Task: estimate the rev-vdW-DF2 result for CH3CHC(O)CHCCHCHCH on the (0001) surface of ruthenium.
Answer: net QTAIM charge on the adsorbate -1.33 e, ΔΦ (after minus before adsorption) at one adsorbate per 1.02 nm² -0.84 eV and largest harmonic frequency of the adsorbed species 3040 cm⁻¹